DFT-PBE run on ordered Ga0.5Al0.5N (Cm, no. 8) finished: electron effective mass m* = 0.24 m_0